{"compound": "ZnP₂ (zinc diphosphide)", "space_group": "R3m", "method": "DFT (LDA)", "energy of formation [eV per atom]": 0.11, "lab value": "ZnP2 (phase not stated): formation enthalpy -101.7 kJ/mol (298 K)"}
{"compound": "Sr2ScPt4Ga3", "space_group": "P-4m2", "method": "DFT-PBEsol", "energy of formation [eV per atom]": -0.89}
{"compound": "PbPd₅Sb", "space_group": "P4/mmm", "method": "MS2", "energy of formation [eV per atom]": -0.38}
{"compound": "Pt₂SrBaO₆", "space_group": "P3m1", "method": "MS2", "remark": "doubtful: it includes the strain energy of another functional's geometry", "energy of formation [eV per atom]": -1.66}
{"compound": "Y₅O", "space_group": "R-3m", "method": "DFT-r2SCAN", "energy of formation [eV per atom]": -0.97}
{"compound": "SrHOCl", "space_group": "P6₃mc", "method": "DFT-PBEsol", "energy of formation [eV per atom]": -2.20}
{"compound": "C₅N₄", "space_group": "R3c", "method": "rev-vdW-DF2", "energy of formation [eV per atom]": 0.68}
{"compound": "C₂H₆Cl₅SeTa", "space_group": "Cmc2₁", "method": "vdW-DF-cx", "remark": "doubtful: it includes the strain energy of another functional's geometry", "energy of formation [eV per atom]": -0.70}
{"compound": "U₃Si₂Ge₂", "space_group": "I4/mmm", "method": "MACE-MPA-0 (machine-learned potential)", "energy of formation [eV per atom]": -0.10}
{"compound": "Ti₃C₂O", "space_group": "C2/m", "method": "MACE-MPA-0 (machine-learned potential)", "energy of formation [eV per atom]": -1.56}
{"compound": "Ca3CrO6", "space_group": "R3", "method": "DFT-PBEsol", "energy of formation [eV per atom]": -2.52}
{"compound": "GaV₄Ge", "space_group": "P4/mmm", "method": "PET-MAD-S 1.6 (machine-learned potential)", "energy of formation [eV per atom]": -0.27}
{"compound": "C10H2F4O2S", "space_group": "P-1", "method": "DFT (LDA)", "remark": "doubtful: it includes the strain energy of another functional's geometry", "energy of formation [eV per atom]": -0.51}
{"compound": "MgIn₂O₄ (magnesium indate)", "space_group": "Cmce", "method": "DFT-HSE06", "energy of formation [eV per atom]": -1.84}
{"compound": "VNi2Ge", "space_group": "I4/mmm", "method": "OFR2", "remark": "doubtful: it includes the strain energy of another functional's geometry", "energy of formation [eV per atom]": -0.22}
{"compound": "Sn₃ZrSe₈", "space_group": "P-3m1", "method": "r²SCAN+D3(BJ)", "energy of formation [eV per atom]": -0.67}
{"compound": "SrI₂ (strontium diiodide)", "space_group": "P6₃/mmc", "method": "WC", "energy of formation [eV per atom]": -1.73, "lab value": "SrI2 (orthorhombic, Pbca): formation enthalpy -568 kJ/mol"}
{"compound": "AgF (argentous fluoride)", "system": "nanosheet", "method": "LAK", "energy of formation [eV per atom]": -1.30}
{"compound": "C5H4I2OS2", "space_group": "C2/c", "method": "rVV10", "energy of formation [eV per atom]": -0.21}
{"compound": "C₄H₆S₄", "space_group": "P2₁/c", "method": "vdW-DF2", "energy of formation [eV per atom]": -0.09}
{"compound": "Sn₅Ag₃", "space_group": "Cm", "method": "DFT-HSE06", "energy of formation [eV per atom]": 0.13}
{"compound": "Ge3Se4", "space_group": "Pbam", "method": "DFT-PBEsol", "energy of formation [eV per atom]": -0.21}
{"compound": "Mo₂TaTiO₆", "space_group": "R3", "method": "DFT-r2SCAN", "remark": "doubtful: a missing or small moment may come from starting with too little spin, or none", "energy of formation [eV per atom]": -2.25}
{"compound": "CaKClBr₂", "space_group": "Cmcm", "method": "DFT (LDA)", "energy of formation [eV per atom]": -2.32}
{"compound": "CoSn₂ (cobalt distannide)", "space_group": "I4/mcm", "method": "DFT-r2SCAN", "energy of formation [eV per atom]": 0.10}
{"compound": "MgGe₂O₅", "space_group": "Cmcm", "method": "DFT-HSE06", "energy of formation [eV per atom]": -1.99}
{"compound": "Sn₆GeSi₅", "space_group": "P3m1", "method": "DFT-r2SCAN", "energy of formation [eV per atom]": 0.16}
{"compound": "Ba4Pd4Li3CuZn4", "space_group": "R3m", "method": "DFT-PBEsol", "energy of formation [eV per atom]": -0.37}
{"compound": "ordered Rh₃Al₂.₅Ga₁.₅", "space_group": "Pm", "method": "DFT-HSE06", "remark": "doubtful: it includes the strain energy of another functional's geometry", "energy of formation [eV per atom]": -1.01}
{"compound": "Re₃Ir", "space_group": "Pm-3m", "method": "DFT-HSE06", "energy of formation [eV per atom]": -0.13}
{"compound": "α-tricadmium diphosphide", "space_group": "P4₂/nmc", "method": "DFT-PBEsol", "energy of formation [eV per atom]": -0.02, "lab value": "formation enthalpy -113 kJ/mol, or -0.23425 eV/atom (298 K)"}
{"compound": "Sc4BiSe3", "space_group": "I4/mmm", "method": "DFT-r2SCAN", "energy of formation [eV per atom]": -1.52}